First-principles data

Calculations on the (111) surface of Mn3Ir in Pm-3m (film thickness 8.2 Å) with r²SCAN yield a density of states N(E) averaged over approximately EF ± 0.2 eV of 0.714 states/eV per atom and a spin polarization near the Fermi level of -14.06 %.